At the r2SCAN level, a neutral fluorine monovacancy in rhombohedral F3MoNa3O3 (space group No. 146) (30-atom host supercell) shows a total spin magnetic moment of the cell of 1 μB.